First-principles data

[MACE-MPA-0 (machine-learned potential)] Ni4Fe in No. 87: Voigt–Reuss–Hill shear modulus = 93.96 GPa, aggregate Young's modulus Y (VRH) = 244.0 GPa, νH = 0.298, polycrystalline longitudinal sound velocity = 6.141 km s⁻¹, transverse sound velocity vt of the polycrystalline aggregate = 3.291 km s⁻¹, θD from elastic constants = 490.1 K
[SevenNet-0 (machine-learned potential)] PbMgSSe in R3m, R3m order with 25% unlike pairs: Voigt–Reuss–Hill shear modulus = 23.90 GPa, aggregate Young's modulus Y (VRH) = 63.04 GPa, highest zone-center phonon frequency of the computed cell = 288.6 1/cm, total energy with respect to the R-3m-ordered phase = -0.334 meV atom⁻¹, νH = 0.319, polycrystalline longitudinal sound velocity = 3.871 km s⁻¹
[PET-MAD-S 1.6 (machine-learned potential)] ordered Cd0.125Zn0.875S0.875Se0.125 in No. 156: Voigt–Reuss–Hill shear modulus = 29.66 GPa, aggregate Young's modulus Y (VRH) = 78.04 GPa, elastic stiffness constant C11 = 111.8 GPa, elastic stiffness constant C12 = 53.02 GPa, elastic stiffness constant C13 = 42.36 GPa, elastic stiffness constant C33 = 136.2 GPa
[SevenNet-0 (machine-learned potential)] VMoPt8 in P4/m: Voigt–Reuss–Hill shear modulus = 53.71 GPa, aggregate Young's modulus Y (VRH) = 150.7 GPa, elastic stiffness constant C11 = 305.2 GPa, elastic stiffness constant C12 = 225.3 GPa, elastic stiffness constant C13 = 242.4 GPa, elastic stiffness constant C33 = 301.0 GPa
[PET-OMat-S+D3(BJ) (machine-learned potential)] Ga5Al3Se7S in P3m1: Voigt–Reuss–Hill shear modulus = 19.11 GPa, aggregate Young's modulus Y (VRH) = 47.48 GPa, elastic stiffness constant C11 = 96.06 GPa, elastic stiffness constant C12 = 25.09 GPa, elastic stiffness constant C13 = 8.43 GPa, elastic stiffness constant C33 = 36.73 GPa
[r²SCAN+rVV10] VTe2 in No. 205: Voigt–Reuss–Hill shear modulus = 44.51 GPa, aggregate Young's modulus Y (VRH) = 107.7 GPa, largest single-site spin moment (m_max) = 2.687 Bohr magnetons, ΔE vs. 1T structure = -109.5 meV atom⁻¹, νH = 0.210, polycrystalline longitudinal sound velocity = 4.284 km s⁻¹
[MACE-MPA-0 (machine-learned potential)] CoIr2W in No. 123: Voigt–Reuss–Hill shear modulus = 206.3 GPa, aggregate Young's modulus Y (VRH) = 513.6 GPa, E − E(Cmcm) = 82.71 meV atom⁻¹, νH = 0.245, polycrystalline longitudinal sound velocity = 5.686 km s⁻¹, transverse sound velocity vt of the polycrystalline aggregate = 3.305 km s⁻¹
[SevenNet-l3i5 (machine-learned potential)] Cd2PbS3 in I4/mmm: Voigt–Reuss–Hill shear modulus = 21.97 GPa, aggregate Young's modulus Y (VRH) = 59.09 GPa, elastic stiffness constant C11 = 95.32 GPa, elastic stiffness constant C12 = 50.48 GPa, elastic stiffness constant C13 = 39.07 GPa, elastic stiffness constant C33 = 124.2 GPa
[PET-MAD-S 1.6 (machine-learned potential)] SnSrF6 in No. 148 (remark: doubtful: it relaxed to a cell whose proportions differ from the given one's by over 8%): Voigt–Reuss–Hill shear modulus = 7.66 GPa, aggregate Young's modulus Y (VRH) = 16.30 GPa, elastic stiffness constant C11 = 17.10 GPa, elastic stiffness constant C12 = -7.56 GPa, elastic stiffness constant C13 = 8.05 GPa, elastic stiffness constant C33 = 24.97 GPa
[MACE-MPA-0 (machine-learned potential)] Hf2OsAl3 in P63/mmc: Voigt–Reuss–Hill shear modulus = 72.50 GPa, aggregate Young's modulus Y (VRH) = 190.2 GPa, elastic stiffness constant C11 = 234.7 GPa, elastic stiffness constant C12 = 129.4 GPa, elastic stiffness constant C13 = 125.0 GPa, elastic stiffness constant C33 = 296.8 GPa
[PET-OMat-S (machine-learned potential)] W2MoGe in No. 40: Voigt–Reuss–Hill shear modulus = 118.5 GPa, aggregate Young's modulus Y (VRH) = 307.8 GPa, νH = 0.299, polycrystalline longitudinal sound velocity = 5.356 km s⁻¹, transverse sound velocity vt of the polycrystalline aggregate = 2.870 km s⁻¹, θD from elastic constants = 383.0 K
[PET-OMat-S (machine-learned potential)] Ni4AlCo3 in No. 10: Voigt–Reuss–Hill shear modulus = 81.51 GPa, aggregate Young's modulus Y (VRH) = 212.3 GPa, νH = 0.302, polycrystalline longitudinal sound velocity = 5.912 km s⁻¹, transverse sound velocity vt of the polycrystalline aggregate = 3.148 km s⁻¹, θD from elastic constants = 469.9 K